Computed values

Task: estimate the r²SCAN+rVV10 result for cubic Cs2TeCl6(111) on a hexagonal MoTe2(0001) substrate.
Answer: interface separation energy 0.28 J m-2, shortest distance across the interface 3.91 Å and dipole-induced potential shift at the interface -0.26 eV

Q: What does r²SCAN+rVV10 give for hexagonal V2AlC(0001) on a cubic NbRuSb(110) substrate (remark: this method failed a lab check: work of separation)?
A: The interface separation energy is 4.43 J m-2.

Q: What does r²SCAN+rVV10 give for Cmcm Pd3S(001) on P4/nmm Ba2OTe(001) (remark: this method failed a lab check: work of separation)?
A: The interface separation energy is 1.07 J m-2.

Task: estimate the r²SCAN+rVV10 result for bcc Mo(110) on a tetragonal Sm2O2Te(103) substrate (remark: this method failed a lab check: work of separation).
Answer: interface separation energy 1.86 J m-2

Task: estimate the r²SCAN+rVV10 result for tetragonal TiH2(101) on a cubic Rb2O(111) substrate (remark: this method failed a lab check: work of separation).
Answer: interface separation energy 0.42 J m-2

Task: estimate the r²SCAN+rVV10 result for Li(110) on La2SiO5(−101) (X1 oxyorthosilicate structure) (remark: this method failed its lab check).
Answer: work of interfacial separation per unit area 0.88 J m-2, adhesion energy Wad (capped at twice the metal's surface energy) 0.88 J m-2 and contact angle 53 deg

Task: estimate the r²SCAN+rVV10 result for hexagonal LaZn5(0001) on a hexagonal Ti2GaC(0001) substrate.
Answer: interface separation energy 4.23 J m-2, shortest distance across the interface 2.69 Å and ΔΦ (LaZn5 relative to Ti2GaC) -0.03 eV

Task: estimate the r²SCAN+rVV10 result for Pnnm PtGe2(010) on P42/nmc Zn3P2(001) (remark: this method failed a lab check: work of separation).
Answer: interface separation energy 1.17 J m-2

Task: estimate the r²SCAN+rVV10 result for cubic NiAl(110) on a cubic YN(100) substrate (remark: this method failed a lab check: work of separation).
Answer: interface separation energy 1.29 J m-2

Task: estimate the r²SCAN+rVV10 result for cubic ScPtSb(110) on an orthorhombic ZrGeTe4(010) substrate.
Answer: interface separation energy 0.61 J m-2, shortest distance across the interface 2.56 Å and dipole-induced potential shift at the interface -0.42 eV

Q: What does r²SCAN+rVV10 give for cubic CaTe(100) on a trigonal CaCd2Sb2(10-11) substrate?
A: The interface separation energy is 0.55 J m-2, the shortest distance across the interface is 2.92 Å and the dipole-induced potential shift at the interface is -0.40 eV.

Q: What does r²SCAN+rVV10 give for I-4 Ni3P(110) on Fm-3m KH(100) (remark: this method failed a lab check: work of separation)?
A: The interface separation energy is 1.07 J m-2.

Task: estimate the r²SCAN+rVV10 result for fcc Pd(111) on a hexagonal Na3As(0001) substrate (remark: this method failed a lab check: work of separation).
Answer: interface separation energy 1.37 J m-2

Task: estimate the r²SCAN+rVV10 result for rutile IrO2(100) on a cubic LaRu2(110) substrate.
Answer: interface separation energy 4.11 J m-2, shortest distance across the interface 1.95 Å and ΔΦ (IrO2 relative to LaRu2) 3.38 eV

Q: What does r²SCAN+rVV10 give for tetragonal V3B2(201) on a cubic Ge(110) substrate (remark: this method failed a lab check: work of separation)?
A: The interface separation energy is 2.87 J m-2.

Q: What does r²SCAN+rVV10 give for I-42m Cu2CdGeTe4(110) on R-3m KBiS2(10-14)?
A: The interface separation energy is 0.40 J m-2, the shortest distance across the interface is 2.20 Å and the dipole-induced potential shift at the interface is 1.30 eV.

Task: estimate the r²SCAN+rVV10 result for hexagonal Re(0001) on a ferroelectric orthorhombic ZrO2(110) substrate (remark: this method failed a lab check: work of separation).
Answer: interface separation energy 1.99 J m-2

Task: estimate the r²SCAN+rVV10 result for F-43m CdTe(110) on P4/nmm CaHCl(001).
Answer: interface separation energy 0.17 J m-2, shortest distance across the interface 3.68 Å and dipole-induced potential shift at the interface -0.03 eV

Q: What does r²SCAN+rVV10 give for Fm-3m PbSe(111) on Pmn21 Cu2HgSiS4(010)?
A: The interface separation energy is 0.26 J m-2, the shortest distance across the interface is 3.23 Å and the dipole-induced potential shift at the interface is -0.27 eV.

Q: What does r²SCAN+rVV10 give for Au(111) on Li2O(110) (antifluorite structure) (remark: this method failed a lab check: a work of adhesion's change between two substrates)?
A: The work of interfacial separation per unit area is 1.00 J m-2, the adhesion energy Wad (capped at twice the metal's surface energy) is 1.00 J m-2 and the contact angle is 101 deg.

Q: What does r²SCAN+rVV10 give for hexagonal Ba4Ta2O9(10-10) on a zinc-blende ZnTe(110) substrate?
A: The interface separation energy is 0.59 J m-2, the shortest distance across the interface is 1.92 Å and the dipole-induced potential shift at the interface is -1.95 eV.

Q: What does r²SCAN+rVV10 give for tetragonal MgF2(110) on an antifluorite K2S(110) substrate?
A: The interface separation energy is 0.52 J m-2, the shortest distance across the interface is 2.46 Å and the dipole-induced potential shift at the interface is 1.85 eV.

Q: What does r²SCAN+rVV10 give for CsCl-type TmTl(100) on a tetragonal AcOBr(001) substrate (remark: this method failed a lab check: work of separation)?
A: The interface separation energy is 0.56 J m-2.

Task: estimate the r²SCAN+rVV10 result for Mo(110) on a Ti5Si3(10−10) substrate.
Answer: work of interfacial separation per unit area 4.63 J m-2, adhesion energy Wad (capped at twice the metal's surface energy) 4.63 J m-2, contact angle 68 deg and interfacial distance 1.96 Å

Q: What does r²SCAN+rVV10 give for B2 TbMg(100) on a hexagonal Ru7B3(10-10) substrate?
A: The interface separation energy is 4.28 J m-2, the shortest distance across the interface is 2.49 Å and the ΔΦ (TbMg relative to Ru7B3) is -1.91 eV.

Q: What does r²SCAN+rVV10 give for tetragonal TiAlN2(110) [rock salt (100)] on a rhombohedral KDyS2(10-14) substrate (remark: this method failed a lab check: work of separation)?
A: The interface separation energy is 0.65 J m-2.

Task: estimate the r²SCAN+rVV10 result for Ce(111) on a LiYF4(112) substrate (remark: this method failed a lab check: a work of adhesion's change between two substrates).
Answer: work of interfacial separation per unit area 0.73 J m-2, adhesion energy Wad (capped at twice the metal's surface energy) 0.73 J m-2 and contact angle 119 deg

Q: What does r²SCAN+rVV10 give for cubic La(100) on a ZrSi2-type HfGe2(010) substrate?
A: The interface separation energy is 3.00 J m-2, the shortest distance across the interface is 3.11 Å and the ΔΦ (La relative to HfGe2) is -2.43 eV.

Task: estimate the r²SCAN+rVV10 result for α-Mg3Sb2(0001) on an orthorhombic SnS(100) substrate.
Answer: interface separation energy 0.62 J m-2, shortest distance across the interface 2.60 Å and dipole-induced potential shift at the interface -0.24 eV

Task: estimate the r²SCAN+rVV10 result for bilayer ZnCl2.
Answer: separation work 0.195 J m-2, tangential stiffness 21.7 GPa/nm and vertical distance between the layers' facing surface atoms 2.619 Å

Task: estimate the r²SCAN+rVV10 result for orthorhombic GeSe(100) on an orthorhombic ScAlN2(100) [wurtzite (11-20)] substrate.
Answer: interface separation energy 1.31 J m-2, shortest distance across the interface 1.91 Å and dipole-induced potential shift at the interface 2.61 eV

Q: What does r²SCAN+rVV10 give for spinel MgSc2S4(110) on a trigonal Mg3Nb6O11(11-20) substrate?
A: The interface separation energy is 1.82 J m-2, the shortest distance across the interface is 1.97 Å and the dipole-induced potential shift at the interface is 0.03 eV.